First-principles data

With HSE06, we obtain for Yb(HF)(BF4)2F (P21/m) a calculated least direct gap of 5.84 eV.
Calculations on the strontium copper iron oxide Sr3CuFe2O9 (No. 164) with r2SCAN+U yield a nearest neighbours (Fe–O) of 1.85 Å, a nearest neighbours (Cu–O) of 1.98 Å and a nearest neighbours (Sr–O) of 2.71 Å.
With r2SCAN, we obtain for the Zr-Pd-Zn compound ZrPd6Zn (No. 123) a states at the Fermi level per eV per atom of its element (Zr 4d) of 0.49, a states at the Fermi level per eV per atom of its element (Pd 4d) of 0.66 and a states at the Fermi level per eV per atom of its element (Zn 3d) of 0.013.
Calculations on CuTa2O6 (Pmmm) with r2SCAN shifted to the HSE06 gap yield a refractive index at long wavelengths of 2.15, an electronic permittivity of 4.61, a refractive index at 589 nm of 2.21, a birefringence at long wavelengths of 0.053, a birefringence at 589 nm of 0.059 and a Abbe number of 26.